Computed values

Crystal  Space group  Case  Functional  Remark  Result
C$_3$Si$_7$  Cm, monoclinic  +2.4% biaxial strain in the (001) plane  v2-sregTM  -  density of states within about 0.2 eV of the Fermi energy 0.095 states/eV per atom
PtAg3  I4/mmm  on the lattice of PtZn3  BLYP  -  density of states within about 0.2 eV of the Fermi energy 0.283 states/eV per atom; average Fermi velocity 9.247 10⁵ m/s
Au$_2$CuIn  P4/mmm, tetragonal  -  DFT (LDA)  -  density of states within about 0.2 eV of the Fermi energy 0.292 states/eV per atom; average Fermi velocity 11.56 10⁵ m/s
D022 VNi$_3$  -  -  DFT (LDA)  -  density of states within about 0.2 eV of the Fermi energy 0.675 states/eV per atom; average Fermi velocity 2.705 10⁵ m/s
VIr$_4$Pd$_3$  I4/mmm, tetragonal  on the lattice of VIr4Ni3  HSEsol  -  density of states within about 0.2 eV of the Fermi energy 0.562 states/eV per atom
Pt4Rh  I4/m  on the lattice of Co4Rh  DFT-PBEsol  -  density of states within about 0.2 eV of the Fermi energy 1.189 states/eV per atom
BaNiO3-type BaTiSe$_3$  -  -2% uniaxial strain along [0001]  rMS-RPBEl  doubtful  density of states within about 0.2 eV of the Fermi energy 0.351 states/eV per atom
Tl8Al  I4/mmm  -  mBEEF  -  density of states within about 0.2 eV of the Fermi energy 0.479 states/eV per atom
NaRuS$_2$  P$\bar{3}$m1, trigonal  -  r2SCAN+SOC  -  density of states within about 0.2 eV of the Fermi energy 0.987 states/eV per atom
Sr$_2$CuO$_3$  Immm, orthorhombic  +3% biaxial strain in the (100) plane  BLYP  -  density of states within about 0.2 eV of the Fermi energy 0.125 states/eV per atom
Zr$_6$AgAu  Pm$\bar{3}$, cubic  -  MS2  -  density of states within about 0.2 eV of the Fermi energy 1.147 states/eV per atom
La2Ir5PtCd  Cm  -  DFT-PBEsol  -  density of states within about 0.2 eV of the Fermi energy 0.899 states/eV per atom